Simulation summary

With DFT (LDA), we obtain for orthorhombic SrMg [Cmmm] a density of electronic states g(E) within roughly 0.4 eV on either side of the Fermi level of 0.808 states/eV per atom.